DFT results

RbNa2HoBr6 (space group No. 5)
functional: DFT (PBEsol)
magnitude ratio of negative to positive mode contributions to the CTE at room temperature (PBEsol): 2 %